Simulation summary

Calculations on a surface Ru atom (bonded to 2 H and 9 Ru, and to C of the adsorbate; 0.1 Å above the adsorbate-free surface's top heavy atom) beside reacted C2H2 (turned into C2H3 (with H from the slab, on Ru)) on Ru(0001) fully covered with fcc-site H (θ = 0.99 nm⁻²) with RPBE ΔSCF on r2SCAN+rVV10 geometries (remark: other products may be lower) yield a BE(Ru 3d5/2) relative to the Fermi edge with single-line experimental calibration of 280.02 eV and a ruthenium 3d5/2 core-electron binding energy shift (ΔCEBE) from the same level in the substrate of 0.02 eV. With PBEsol ΔSCF on r2SCAN+rVV10 geometries, we obtain for a surface Ru atom (bonded to 6 Al and 4 Ru, and to S of the adsorbate; 0.1 Å above the adsorbate-free surface's top heavy atom; one of 2 alike) beside intact adsorbed BuSH on clean RuAl(110) surface (θ = 1.00 nm⁻²) (remark: its lab check passed, but had no case like this; its calibration, in a metal, may not carry over; at best metastable, as a reacted form is lower) a BE(Ru 3d5/2) relative to the Fermi edge with single-line experimental calibration of 278.89 eV. Calculations on a Ru atom (bonded to 7 C) of intact adsorbed tricarbonyl(2,3-dimethylbutadiene)ruthenium on clean TiN(100) surface (θ = 0.86 nm⁻²) with RPBE ΔSCF on r2SCAN+rVV10 geometries (remark: its lab check passed, but had no case like this; its calibration, in a metal, may not carry over; less sure for a transition metal in a compound) yield a BE(Ru 3d5/2) relative to the Fermi edge with single-line experimental calibration of 281.29 eV.